Calculated properties

r2SCAN meta-GGA gives MnMoN2 [Pbcm] a cell volume per atom of 10.1 Å^3/atom.

perturbation theory (r2SCAN) predicts that As2S5 [Fdd2] has an AMSET input high-frequency relative permittivity of 5.4.